Calculated properties

C14H18N2O4S (P-1) / HSE / computed minimum direct band gap 4.05 eV / computed band gap in the presence of spin-orbit coupling 3.99 eV
tantalum fluoride (TaF5) (C2/c) / HSE / computed minimum direct band gap 7.34 eV / computed band gap in the presence of spin-orbit coupling 7.22 eV / computed lowest direct bandgap including spin-orbit interaction 7.22 eV
HfO8S2 (Pnma) / HSE / computed minimum direct band gap 6.23 eV / computed band gap in the presence of spin-orbit coupling 6.22 eV / computed lowest direct bandgap including spin-orbit interaction 6.22 eV
Rb8Co3O8 (C2/m) / HSE / computed minimum direct band gap 3.40 eV
SSeSr2 (P4/mmm) / HSE / computed minimum direct band gap 3.22 eV / computed band gap in the presence of spin-orbit coupling 3.12 eV
hafnium titanium sulfide (HfTiS4) (C2/m) / HSE / computed minimum direct band gap 1.14 eV / computed band gap in the presence of spin-orbit coupling 1.08 eV / computed lowest direct bandgap including spin-orbit interaction 1.08 eV
magnesium tantalum cobalt antimonide (MgTa2Co3Sb3) (Cc) / HSE / computed minimum direct band gap 1.54 eV / computed band gap in the presence of spin-orbit coupling 1.46 eV / computed lowest direct bandgap including spin-orbit interaction 1.53 eV
cesium magnesium nickel chloride (Cs2MgNiCl6) (P-3m1) / HSE / computed minimum direct band gap 4.57 eV
K-Sr-Bi compound KSrBi (Pnma) / HSE / computed minimum direct band gap 1.27 eV / computed band gap in the presence of spin-orbit coupling 0.91 eV / computed lowest direct bandgap including spin-orbit interaction 0.91 eV
copper manganese chloride (Cu2MnCl4) (Cmmm) / HSE / computed minimum direct band gap 3.33 eV
GeP4Rb4S12 (C2/c) / HSE / computed minimum direct band gap 3.20 eV / computed band gap in the presence of spin-orbit coupling 3.16 eV; vs lab value: GeP4Rb4S12 (monoclinic): band gap 3.0 eV
cesium erbium tin iodide (CsErSnI6) (P312) / HSE (remark: 4f levels left out) / computed minimum direct band gap 3.51 eV / computed band gap in the presence of spin-orbit coupling 3.24 eV / computed lowest direct bandgap including spin-orbit interaction 3.24 eV